DFT results

YNi2Sn (Pmma) | r²SCAN | Ni–Ni nearest-neighbor distance: 2.52 Å | closest Ni–Sn contact distance: 2.53 Å | closest Y–Ni contact distance: 2.66 Å
Rh2FeGa (P4/mmm) | r²SCAN | closest Rh–Ga contact distance: 2.59 Å | closest Rh–Fe contact distance: 2.60 Å
Li2CaCeBr8 (P-1) | r2SCAN with spin–orbit coupling | spin-orbit-induced spin splitting in the valence band: 0.00 meV | valence-band spin-splitting strength α_v: 0.00 eV Å | conduction band spin-splitting energy: 0.00 meV | conduction-band spin-splitting coefficient α: 0.00 eV Å
CsU(PO4)2 (C2/m) | r2SCAN+U | m_e*: 4.90 m0
Sr2CdSnCl8 (P2/m) | r2SCAN+rVV10 | electric field gradient V_zz at Sr: 1.82 ×10²¹ V/m² | EFG asymmetry parameter η at the Sr site: 0.47 | abs(C_Q) for Sr: 13.4 MHz | highest Sr NQR frequency: 2.20 MHz | electric field gradient V_zz at Cd: 2.66 ×10²¹ V/m² | EFG asymmetry parameter η at the Cd site: 0.26
Ca12Zn6Al (Im-3) | r²SCAN | L* (CIELAB colour): 86 | CIELAB a*: 0.00 | yellowness (b*): 8 | C*_ab: 8
FeNi3 (Cmmm) | r²SCAN | ΔE_f: -0.06 eV per atom
La5AsSe4 (I4/mmm) | r2SCAN+rVV10 | V/N: 28.4 Å3/atom
C12H14O10 (P-1) | HSE06 | computed direct gap E_g^dir: 4.17 eV | computed band gap including spin-orbit coupling: 4.17 eV
Sr2CaPd3Sb4 (P-4m2) | r2SCAN+rVV10 | unscreened Drude plasma frequency ħω_p: 3.04 eV | unscreened plasma energy (minimum over polarisation directions): 1.67 eV | position of the lowest plasmon resonance: 12.88 eV | solar absorptance α_s (opaque): 51 % | fraction of daylight transmitted by a 10-nm-thick film: 49 % | width of the hyperbolic region: 0.00 eV
Ca5RhPd4 (P4/mmm) | r²SCAN | real part ε_1 of the complex permittivity for 633 nm light: -10 | imaginary relative permittivity (2nk) at 633 nm: 9.8
Sr2Au4Zn2Ga (I4/mmm) | r²SCAN | mean Bader atomic volume of strontium: 18.2 Å3 | mean Bader atomic volume of gold: 27.8 Å3 | mean Bader atomic volume of zinc: 17.3 Å3 | mean Bader atomic volume of gallium: 16.5 Å3
Mn3OF6 (P1) | r2SCAN+U shifted to the HSE06 gap | computed absorption onset relative to the band gap: 0.00 eV | optical absorption edge at 10 μm⁻¹ (direct transitions only): 1.60 eV | α_direct at λ = 589 nm: 17 per μm | maximum theoretical PV efficiency for a 0.5-micrometer-thick absorber (direct absorption only): 31.6 %
V2Cr4Si5 (Ibam) | r²SCAN | magnetic moment at the V site: 0.72 μ_B
Sr4Cu3Zn (Pmm2) | r²SCAN | Sr 4d partial density of states at the Fermi level per eV per Sr atom: 0.69 | Cu 3d partial density of states at the Fermi level per eV per Cu atom: 0.058 | Zn 3d partial density of states at the Fermi level per eV per Zn atom: 0.007
RaSrPb2O6 (Pmc2_1) | r²SCAN | computed direct gap E_g,dir with spin-orbit coupling included: 0.61 eV